DFT results

Formula  System  Theory  Remark  Segregation energy from the film's middle (negative if favorable) [eV per Al]
a free-standing (001) film of 6 cation layers cut from monoclinic (P21/c) ZrO2  2×1 cell, bare, doped with 2 Al for Zr and 1 O vacancy per 54 Å² cell, dopants in the outermost cation layer  LDA on r2SCAN+rVV10 geometries  the same calculation in r2SCAN+rVV10 missed its lab check; the doped film is only metastable with the dopants in the middle  -0.917
unsupported (001) nanosheet comprising 6 cationic layers of m-HfO2 (P21/c)  dopants in the second cation layer: 2 Al for Hf and 1 O vacancy in a bare 2×1 cell of 53 Å²  r2SCAN+rVV10  this method missed its lab check  -0.587
a free-standing (110) film of 6 cation layers cut from rutile (P42/mnm) SnO2  2×1 cell, bare, doped with 2 Al for Sn and 1 O vacancy per 43 Å² cell, dopants in the outermost cation layer  r2SCAN+rVV10  this method missed its lab check  -0.313
unsupported w-GaN(0001) film (P6_3mc, 7 cation layers)  2×2 supercell, 3 OH⁻ added on the face P points toward and 3 H⁺ on the opposite face, 1 substitutional Al_Ga per 35 Å² in the outermost cation layer of that opposite face  r2SCAN+rVV10  this method missed its lab check  -0.023